{"compound": "TiP-type HfAs", "space_group": "P6₃/mmc, No. 194", "method": "r2SCAN+SOC", "remark": "The undoped crystal's own electrons and holes change the coefficient by 10 μV/K or more up to 10²¹ per cm³ at 300 K, up to 10²¹ at 600 K and up to 10²¹ at 900 K, and the second set's often at heavier doping and lower temperature too. Those values, of which some even have their sign reversed, hang on the overlap, and on giving electrons and holes the same relaxation time. r2SCAN can close a real gap. HSE06 gives these bands no gap", "intrinsic carrier density at 300 K [cm^-3]": 8.8e+20, "intrinsic carrier density at 600 K [cm^-3]": 9.9e+20, "intrinsic carrier density at 900 K [cm^-3]": 1.1e+21}
{"compound": "Ge3Te2Se", "space_group": "Pmmn", "method": "HSE06+SOC", "intrinsic carrier density at 300 K [cm^-3]": 9.7e+14, "intrinsic carrier density at 600 K [cm^-3]": 3.7e+17, "intrinsic carrier density at 900 K [cm^-3]": 4.3e+18}
{"compound": "NiTaAs", "space_group": "Pnma, No. 62", "method": "HSE06+SOC", "intrinsic carrier density at 300 K [cm^-3]": 6.5e+19, "intrinsic carrier density at 600 K [cm^-3]": 1.3e+20, "intrinsic carrier density at 900 K [cm^-3]": 2.4e+20}
{"compound": "In₂ZnTe₂S₂", "space_group": "P1, No. 1", "method": "r2SCAN+SOC", "intrinsic carrier density at 900 K [cm^-3]": 7.9e+15}
{"compound": "Ag₆SbAsS₆", "space_group": "R3, No. 146", "method": "HSE06+SOC", "intrinsic carrier density at 900 K [cm^-3]": 1e+15}
{"compound": "Pb2Ti3O8", "space_group": "C2/m", "method": "r2SCAN+SOC", "intrinsic carrier density at 900 K [cm^-3]": 1.5e+15}
{"compound": "AuCaSb", "space_group": "P6₃/mmc, No. 194", "method": "r2SCAN+SOC", "remark": "The undoped crystal's own electrons and holes change the coefficient by 10 μV/K or more up to 10²⁰ per cm³ at 300 K, up to 10²⁰ at 600 K and up to 10²⁰ at 900 K, and the second set's often at heavier doping and lower temperature too. Those values, of which some even have their sign reversed, hang on the overlap, and on giving electrons and holes the same relaxation time. r2SCAN can close a real gap", "intrinsic carrier density at 300 K [cm^-3]": 3.3e+19, "intrinsic carrier density at 600 K [cm^-3]": 5.7e+19, "intrinsic carrier density at 900 K [cm^-3]": 1e+20}
{"compound": "Ag₃PSe₄", "space_group": "Pmn2₁, No. 31", "method": "HSE06+SOC", "intrinsic carrier density at 900 K [cm^-3]": 1.1e+16}
{"compound": "Ba2NF", "space_group": "R-3m", "method": "r2SCAN+SOC", "remark": "The undoped crystal's own electrons and holes change the coefficient by 10 μV/K or more up to 10¹⁹ per cm³ at 900 K, and the second set's often at heavier doping and lower temperature too. Those values, of which some even have their sign reversed, hang on the gap, and on giving electrons and holes the same relaxation time. r2SCAN usually makes a gap too narrow. HSE06 gives these bands a gap of 1.89 eV", "intrinsic carrier density at 900 K [cm^-3]": 4.7e+17}
{"compound": "SnIn₂S", "space_group": "I-42d, No. 122", "method": "HSE06+SOC", "intrinsic carrier density at 300 K [cm^-3]": 2.8e+16, "intrinsic carrier density at 600 K [cm^-3]": 9.2e+17, "intrinsic carrier density at 900 K [cm^-3]": 4e+18}
{"compound": "SnAgSc", "space_group": "P-62m, No. 189", "method": "HSE06+SOC", "intrinsic carrier density at 300 K [cm^-3]": 3.9e+20, "intrinsic carrier density at 600 K [cm^-3]": 4.5e+20, "intrinsic carrier density at 900 K [cm^-3]": 5.2e+20}
{"compound": "CdBaPF", "space_group": "P4/nmm, No. 129", "method": "r2SCAN+SOC", "intrinsic carrier density at 900 K [cm^-3]": 1.1e+16}
{"compound": "Bi₂MgCa₂", "space_group": "Cmc2₁, No. 36", "method": "r2SCAN+SOC", "remark": "The undoped crystal's own electrons and holes change the coefficient by 10 μV/K or more up to 10¹⁸ per cm³ at 300 K, up to 10¹⁹ at 600 K and up to 10¹⁹ at 900 K, and the second set's often at heavier doping and lower temperature too. Those values, of which some even have their sign reversed, hang on the gap, and on giving electrons and holes the same relaxation time. r2SCAN usually makes a gap too narrow. HSE06 gives these bands a gap of 0.20 eV", "intrinsic carrier density at 300 K [cm^-3]": 2.4e+17, "intrinsic carrier density at 600 K [cm^-3]": 3e+18, "intrinsic carrier density at 900 K [cm^-3]": 1e+19}
{"compound": "rock-salt SrTe", "space_group": "Fm-3m", "method": "r2SCAN+SOC", "intrinsic carrier density at 900 K [cm^-3]": 7.3e+14}
{"compound": "Ca₂SrPN", "space_group": "P4/mmm, No. 123", "method": "r2SCAN+SOC", "remark": "The undoped crystal's own electrons and holes change the coefficient by 10 μV/K or more up to 10¹⁸ per cm³ at 900 K, and the second set's often at heavier doping and lower temperature too. Those values hang on the gap, and on giving electrons and holes the same relaxation time. r2SCAN usually makes a gap too narrow. HSE06 gives these bands a gap of 1.17 eV", "intrinsic carrier density at 600 K [cm^-3]": 1.9e+16, "intrinsic carrier density at 900 K [cm^-3]": 4.2e+17}
{"compound": "BaAu2SiS4", "space_group": "I222", "method": "r2SCAN+SOC", "intrinsic carrier density at 600 K [cm^-3]": 3.9e+14, "intrinsic carrier density at 900 K [cm^-3]": 2.9e+16}
{"compound": "Cu₃SbSe₄", "space_group": "I-42m, No. 121", "method": "HSE06+SOC", "intrinsic carrier density at 300 K [cm^-3]": 4.8e+19, "intrinsic carrier density at 600 K [cm^-3]": 7.5e+19, "intrinsic carrier density at 900 K [cm^-3]": 1.2e+20}
{"compound": "NaTl-type InNa", "method": "r2SCAN+SOC", "remark": "The undoped crystal's own electrons and holes change the coefficient by 10 μV/K or more up to 10²¹ per cm³ at 300 K, up to 10²¹ at 600 K and up to 10²¹ at 900 K, and the second set's often at heavier doping and lower temperature too. Those values, of which some even have their sign reversed, hang on the overlap, and on giving electrons and holes the same relaxation time. r2SCAN can close a real gap. HSE06 gives these bands no gap", "intrinsic carrier density at 300 K [cm^-3]": 4.4e+20, "intrinsic carrier density at 600 K [cm^-3]": 4.8e+20, "intrinsic carrier density at 900 K [cm^-3]": 5.4e+20}
{"compound": "HgAg₂GeS₄", "space_group": "I-42m, No. 121", "method": "r2SCAN+SOC", "remark": "The undoped crystal's own electrons and holes change the coefficient by 10 μV/K or more up to 10¹⁸ per cm³ at 600 K and up to 10¹⁹ at 900 K, and the second set's often at heavier doping and lower temperature too. Those values, of which some even have their sign reversed, hang on the gap, and on giving electrons and holes the same relaxation time. r2SCAN usually makes a gap too narrow. HSE06 gives these bands a gap of 1.22 eV", "intrinsic carrier density at 300 K [cm^-3]": 2.4e+14, "intrinsic carrier density at 600 K [cm^-3]": 1.7e+17, "intrinsic carrier density at 900 K [cm^-3]": 2e+18}
{"compound": "In₂F₃", "space_group": "C2/m, No. 12", "method": "r2SCAN+SOC", "intrinsic carrier density at 600 K [cm^-3]": 3.1e+14, "intrinsic carrier density at 900 K [cm^-3]": 3.6e+16}
{"compound": "Ag₂Ba₂SbP", "space_group": "P-6m2, No. 187", "method": "r2SCAN+SOC", "remark": "The undoped crystal's own electrons and holes change the coefficient by 10 μV/K or more up to 10¹⁸ per cm³ at 300 K, up to 10¹⁹ at 600 K and up to 10²⁰ at 900 K, and the second set's often at heavier doping and lower temperature too. Those values hang on the gap, and on giving electrons and holes the same relaxation time. r2SCAN usually makes a gap too narrow. HSE06 gives these bands a gap of 0.38 eV", "intrinsic carrier density at 300 K [cm^-3]": 6.5e+17, "intrinsic carrier density at 600 K [cm^-3]": 7.9e+18, "intrinsic carrier density at 900 K [cm^-3]": 2.8e+19}
{"compound": "Ba3ZnON2", "space_group": "P4/mmm", "method": "HSE06+SOC", "intrinsic carrier density at 600 K [cm^-3]": 8.2e+14, "intrinsic carrier density at 900 K [cm^-3]": 8.9e+16}
{"compound": "AgErGe", "space_group": "P-62m, No. 189", "method": "r2SCAN+SOC", "remark": "The undoped crystal's own electrons and holes change the coefficient by 10 μV/K or more up to 10²⁰ per cm³ at 300 K, up to 10²¹ at 600 K and up to 10²¹ at 900 K, and the second set's often at heavier doping and lower temperature too. Those values, of which some even have their sign reversed, hang on the overlap, and on giving electrons and holes the same relaxation time. r2SCAN can close a real gap. In the DFT code and without spin-orbit coupling, HSE06 gives these bands no gap", "intrinsic carrier density at 300 K [cm^-3]": 1.7e+20, "intrinsic carrier density at 600 K [cm^-3]": 2.4e+20, "intrinsic carrier density at 900 K [cm^-3]": 3.2e+20}
{"compound": "NbO₂I", "space_group": "Pnma, No. 62", "method": "r2SCAN+SOC", "remark": "The undoped crystal's own electrons and holes change the coefficient by 10 μV/K or more up to 10¹⁸ per cm³ at 900 K, and the second set's often at heavier doping and lower temperature too. Those values hang on the gap, and on giving electrons and holes the same relaxation time. r2SCAN usually makes a gap too narrow. HSE06 gives these bands a gap of 1.67 eV", "intrinsic carrier density at 600 K [cm^-3]": 3.2e+15, "intrinsic carrier density at 900 K [cm^-3]": 2.6e+17}